Computed values

formula  space group  case  theory  remark  result
InSbO3  R3m, No. 160  at 1.5 GPa  SevenNet-0 (machine-learned potential)  -  volume 16.1 Å³ per atom
MoCo2  Fd-3m  -  SevenNet-0 (machine-learned potential)  -  lowest optical phonon at the zone centre (negative if imaginary) 40.33 cm⁻¹
TaMoS3Te  P3m1, No. 156  -  HSE06+D3(BJ)  -  theoretical band gap 0.00 eV
Mg2HgBe2S5  I-4m2  at 1.5 GPa  PBEsol  -  static dielectric constant 9.9
MgCd2Zn3S6  P3m1, No. 156  -  PBEsol+D3(BJ)  -  theoretical smallest direct gap 1.609 eV
Li2AgBiI6  R3, No. 146  -  r²SCAN+D3(BJ)  doubtful: it includes the strain energy of another functional's geometry  formation energy -1.02 eV per atom
AcGaF6  R-3m  -  r²SCAN  doubtful  hole mass (harmonic mean over directions) 2.636 m_e
CdHg5S4Te2  P3m1, No. 156  +3% uniaxial strain parallel to [11-20]  Stillinger-Weber (force field)  -  energy relative to the unstrained cell 3.864 meV/atom; uniaxial stress, positive in tension 1.542 GPa
In4AlP3Sb2  Imm2, No. 44  -  HSE06  -  theoretical smallest direct gap 0.715 eV; hole mass (harmonic mean over directions) 0.148 m_e
RhTe5  Cmmm, No. 65  at 1.5 GPa  r²SCAN+rVV10  -  volume 27.6 Å³ per atom
MnRhCoSi  F-43m, No. 216  -  r²SCAN+rVV10  -  density of states within about 0.2 eV of the Fermi level 0.235 states/eV per atom; mean Fermi velocity 6.840 10⁵ m/s; spin polarisation near the Fermi level 93.29 %; largest spin moment on one atom 3.517 μB
Hf4InAl  P-6m2, No. 187  -  PBEsol  -  elastic constant C33 223.3 GPa; elastic constant C44 56.24 GPa; Poisson's ratio (Hill average) 0.295; longitudinal speed of sound in a polycrystal 4.046 km/s; transverse speed of sound in a polycrystal 2.180 km/s; elastic Debye temperature 266.2 K